Calculated properties

- Ta2WB2 (space group P4/mbm), (100) surface, 9.1 Å film: GGA-PBEsol work function 4.3 eV
- Ta3Mo (space group Immm), (010) surface, 4.6 Å film: TASK work function 4.4 eV
- CaAu3Sn3 (space group P21/m), (110) surface, 8.0 Å film: HSE06 work function 4.0 eV
- Mg2LaAs2, (10-11) surface slab, around 10 Å in thickness, indices relative to the ordered structure's axes: GGA-PBEsol work function 4.3 eV
- YPt2Si (space group #62), (100) surface plane, film thickness 7.3 Å: GGA-PBEsol work function 4.9 eV
- BaRu2Ge2 (space group #70), (100) surface plane, film thickness 11.0 Å: GGA-PBEsol work function 3.8 eV
- tetragonal CsO2, (001) surface plane, film thickness 17.9 Å: GGA-PBEsol work function 4.1 eV
- AuSn4, (010) film, about 12 Å thick: r²SCAN work function 4.1 eV
- Mg2PdGa3 (space group #194), (10-10) surface plane, film thickness 4.5 Å: r²SCAN (remark: doubtful) work function 3.9 eV
- rutile WO2 (space group #136), (101) surface plane, film thickness 9.4 Å: r²SCAN work function 3.9 eV [measured: WO2 (P21/c): work function = 4.95 eV]
- AgCu2Zn3 (space group #123), (110) surface plane, film thickness 4.0 Å: WC work function 4.4 eV
- Pt5Ni4, (001) film, about 8 Å thick ({210} on the underlying cubic axes), with Au for the outermost Ni: HSE06 (remark: doubtful) work function 5.0 eV